Computed values

imidazole adsorbed on amorphous SiO2 with 4.1 Si-CH3 per nm², 0.69 intact molecules per nm²; r2SCAN+rVV10 (remark: one small patch, and a learned potential made the glass); shortest hydrogen bond (N-H···O, from the adsorbate's H to the acceptor): 2.10 Å